Calculated properties

r2SCAN on HSE06 geometries run on quartz (SiO₂) [P3₂21], nearest-neighbor V_Si–S_O pair, charge state +1, total spin 1/2, approximate point group C1 (remark: this charge is never the stable one) finished: sum of O atomic spin populations = 0.45 electrons, sum of S atomic spin populations = 0.53 electrons, sum of Si atomic spin populations = 0.01 electrons